We ran ωB97M-V//ωB97X-D3(BJ) on the gas-phase ion-pair formation e⁻ + ZnMe(OSiH3) → ZnMe⁺ + SiH3O⁻ + e⁻ (remark: not checked against measurements) and found that its minimum energy thermochemically required for the reaction at 0 K is 8.75 eV.